Computed values

1. gas-phase reaction Ru(C2H5)Cp(CO) + Si(OH)2(OSiH3)2 → RuH(OSi(OH)(OSiH3)2)(C2H5)Cp(CO), second reactant: a molecular model of a geminal silanol; surface modeled: silica: ωB97X-D3(BJ) (remark: a species has a lower, rearranged form) ΔS of reaction at 1 bar and 298 K -209.4 J/(mol K), zero-point energy difference (products minus reactants) 5.8 kJ/mol
2. the gas-phase oxidative addition Ir(C2H4)Cp + HCl → IrH(C2H4)CpCl: ωB97X-D3(BJ) ΔS of reaction at 1 bar and 298 K -150.2 J/(mol K), zero-point energy difference (products minus reactants) 16.4 kJ/mol
3. the gas-phase reaction Si(CH3)2(N(CH3)2)2 + SiH(NH2)3 → SiH(CH3)2(N(CH3)2) + Si(NH2)3(N(CH3)2), second reactant: a molecular model of a hydride on nitride; surface modeled: silicon nitride: ωB97X-D3(BJ) ΔS of reaction at 1 bar and 298 K 4.9 J/(mol K), zero-point energy difference (products minus reactants) 1.3 kJ/mol
4. gas-phase ligand-exchange pathway from Ni(acac)2 + AlH3 to NiH(acac) + AlH2(acac), acac: acetylacetonate: ωB97X-D3(BJ) (remark: a ground state's spin is unsure) ΔS of reaction at 1 bar and 298 K 22.4 J/(mol K), zero-point energy difference (products minus reactants) 6.1 kJ/mol
5. gas-phase oxidative addition Rh(C2H4)Cp + SiH4 → RhH(C2H4)(SiH3)Cp: ωB97X-D3(BJ) ΔS of reaction at 1 bar and 298 K -146.6 J/(mol K), zero-point energy difference (products minus reactants) 12.8 kJ/mol
6. gas-phase reaction Al(CH3CH(CH3)O)(CH3)2 + Si(O)(OSiH3)3 → Al(CH3C(CH3)O)(CH3)2 + Si(OH)(OSiH3)3, second reactant: a molecular model of a non-bridging oxygen, which is an Si-O radical; surface modeled: silica: ωB97X-D3(BJ) (remark: the pair has a much lower bound form, so the molecule may stay on the site instead) ΔS of reaction at 1 bar and 298 K -3.4 J/(mol K), zero-point energy difference (products minus reactants) -5.5 kJ/mol
7. homogeneous gas reaction SiCl4 + SiH2 → SiH2ClSiCl3 (bond insertion): ωB97X-D3(BJ) ΔS of reaction at 1 bar and 298 K -133.2 J/(mol K), zero-point energy difference (products minus reactants) 16.0 kJ/mol
8. the gas-phase reaction MoO2Br2 + SiH(NH2)3 → MoH(O)2Br + SiBr(NH2)3, second reactant: a molecular model of a hydride on nitride; surface modeled: silicon nitride: ωB97X-D3(BJ) ΔS of reaction at 1 bar and 298 K 10.1 J/(mol K), zero-point energy difference (products minus reactants) -2.6 kJ/mol
9. ligand redistribution IrCl3(g) + Zn(C2H5)2(g) → Ir(C2H5)Cl2(g) + Zn(C2H5)Cl(g): ωB97X-D3(BJ) (remark: a species has a lower, rearranged form) ΔS of reaction at 1 bar and 298 K -1.1 J/(mol K), zero-point energy difference (products minus reactants) 3.2 kJ/mol
10. gas-phase reaction MoOF4 + Si(OCH3)(OSiH3)3 → MoO(CH3O)F3 + SiF(OSiH3)3, second reactant: a molecular model of a methoxy group; surface modeled: silica: ωB97X-D3(BJ) ΔS of reaction at 1 bar and 298 K 5.8 J/(mol K), zero-point energy difference (products minus reactants) 0.2 kJ/mol
11. the gas-phase ligand exchange Al(CH3)2Cl + SiCl4 → Al(CH3)Cl2 + SiCl3CH3: ωB97X-D3(BJ) ΔS of reaction at 1 bar and 298 K 4.7 J/(mol K), zero-point energy difference (products minus reactants) 4.4 kJ/mol
12. gas-phase abstraction from WCl6 by SiH3 to form WCl5 and SiH3Cl: ωB97X-D3(BJ) ΔS of reaction at 1 bar and 298 K 25.0 J/(mol K), zero-point energy difference (products minus reactants) 9.2 kJ/mol
13. gas-phase silylation reaction Nb(N(CH3)2)5 + SiH4 → Nb(N(CH3)2)4(SiH3) + HN(CH3)2: ωB97X-D3(BJ) ΔS of reaction at 1 bar and 298 K 50.8 J/(mol K), zero-point energy difference (products minus reactants) 10.1 kJ/mol
14. WCl5 + HCOOH → W(HCOO)Cl4 + HCl (gas-phase protonolysis): ωB97X-D3(BJ) ΔS of reaction at 1 bar and 298 K -31.3 J/(mol K), zero-point energy difference (products minus reactants) -9.7 kJ/mol
15. WOF4 + HI → WOF3I + HF (gas-phase protonolysis): ωB97X-D3(BJ) ΔS of reaction at 1 bar and 298 K 8.9 J/(mol K), zero-point energy difference (products minus reactants) 5.6 kJ/mol
16. the gas-phase oxidative addition Pt(CH3)2(cod) + HI → PtH(CH3)2(cod)I, cod: 1,5-cyclooctadiene: ωB97X-D3(BJ) (remark: a species has a lower, rearranged form; the path may end in a higher isomer of the product) ΔS of reaction at 1 bar and 298 K -150.3 J/(mol K), zero-point energy difference (products minus reactants) 18.0 kJ/mol
17. the gas-phase insertion MoO2Br2 + SiF2 → MoO2(SiBrF2)Br: ωB97X-D3(BJ) (remark: a species has a lower, rearranged form) ΔS of reaction at 1 bar and 298 K -155.3 J/(mol K), zero-point energy difference (products minus reactants) 6.4 kJ/mol
18. gas-phase reaction Al(CH3)3 + SiF(OH)(OSiH3)2 → Al(OSiF(OSiH3)2)(CH3)2 + CH4, second reactant: a molecular model of a silanol beside a fluoride; surface modeled: silica: ωB97X-D3(BJ) (remark: the new group bends back onto the metal, which a surface may not allow) ΔS of reaction at 1 bar and 298 K -66.2 J/(mol K), zero-point energy difference (products minus reactants) 6.3 kJ/mol
19. ligand redistribution GeCl4(g) + BH3(g) → GeHCl3(g) + BH2Cl(g): ωB97X-D3(BJ) ΔS of reaction at 1 bar and 298 K 27.6 J/(mol K), zero-point energy difference (products minus reactants) 4.3 kJ/mol
20. the gas-phase silylation AlH(CH3)2 + SiH4 → Al(SiH3)(CH3)2 + H2: ωB97X-D3(BJ) ΔS of reaction at 1 bar and 298 K -6.1 J/(mol K), zero-point energy difference (products minus reactants) -8.8 kJ/mol
21. ligand redistribution TiF4(g) + Zn(C2H5)2(g) → Ti(C2H5)F3(g) + Zn(C2H5)F(g): ωB97X-D3(BJ) ΔS of reaction at 1 bar and 298 K 20.0 J/(mol K), zero-point energy difference (products minus reactants) -1.6 kJ/mol
22. the gas-phase reaction MoH2Cp2 + cyclo[OSiH2OSiH2OSiH2] → MoH(OSiH2OSiH2OSiH3)Cp2, second reactant: a molecular model of a siloxane ring of three Si; surface modeled: silica: ωB97X-D3(BJ) ΔS of reaction at 1 bar and 298 K -155.3 J/(mol K), zero-point energy difference (products minus reactants) 3.7 kJ/mol
23. the gas-phase abstraction Ni(dmap)2 + H → Ni(CH3N(CH3)CH2CH(CH2)O)(dmap) + H2, dmap: 1-dimethylamino-2-propoxide: ωB97X-D3(BJ) ΔS of reaction at 1 bar and 298 K 34.7 J/(mol K), zero-point energy difference (products minus reactants) -13.4 kJ/mol
24. the gas-phase addition MoOCl3 + BH3 → MoH(BH2O)Cl3: ωB97X-D3(BJ) (ωB97X-V for some structures) ΔS of reaction at 1 bar and 298 K -165.0 J/(mol K), zero-point energy difference (products minus reactants) 15.1 kJ/mol
25. ligand redistribution PtCl2(CO)2(g) + Al(CH3)3(g) → Pt(CH3)Cl(CO)2(g) + Al(CH3)2Cl(g): ωB97X-D3(BJ) ΔS of reaction at 1 bar and 298 K 11.9 J/(mol K), zero-point energy difference (products minus reactants) 5.1 kJ/mol
26. the gas-phase silylation Rh(acac)(cod) + Si2H6 → Rh(SiH3)(cod) + SiH3OC(CH3)(CHC(CH3)(O)), acac: acetylacetonate, cod: 1,5-cyclooctadiene: ωB97X-D3(BJ) ΔS of reaction at 1 bar and 298 K 42.5 J/(mol K), zero-point energy difference (products minus reactants) 0.0 kJ/mol
27. the gas-phase ligand exchange RhF6 + AlH3 → RhHF5 + AlH2F: ωB97X-D3(BJ) (remark: a species has a lower, rearranged form) ΔS of reaction at 1 bar and 298 K 55.1 J/(mol K), zero-point energy difference (products minus reactants) 3.0 kJ/mol
28. the gas-phase ligand exchange BF3 + AlCl3 → BClF2 + AlCl2F: ωB97X-D3(BJ) ΔS of reaction at 1 bar and 298 K 18.6 J/(mol K), zero-point energy difference (products minus reactants) -1.7 kJ/mol
29. the gas-phase silylation TiI4 + Si2Cl6 → Ti(SiCl3)I3 + SiCl3I: ωB97X-D3(BJ) ΔS of reaction at 1 bar and 298 K 14.0 J/(mol K), zero-point energy difference (products minus reactants) -0.7 kJ/mol
30. gas-phase oxidative addition of CH4 to Rh(acac) giving RhH(acac)(CH3), acac: acetylacetonate: ωB97X-D3(BJ) (remark: a ground state's spin is unsure) ΔS of reaction at 1 bar and 298 K -142.8 J/(mol K), zero-point energy difference (products minus reactants) 0.7 kJ/mol
31. gas-phase abstraction Co(acac)2 + H → Co(CH3C(O)CHC(CH2)O)(acac) + H2, acac: acetylacetonate: ωB97X-D3(BJ) ΔS of reaction at 1 bar and 298 K 19.8 J/(mol K), zero-point energy difference (products minus reactants) -8.4 kJ/mol
32. gas-phase silylation Ru(CH3)Cp(CO)2 + Si2H6 → Ru(SiH3)Cp(CO)2 + SiH3CH3: ωB97X-D3(BJ) ΔS of reaction at 1 bar and 298 K -4.0 J/(mol K), zero-point energy difference (products minus reactants) 2.7 kJ/mol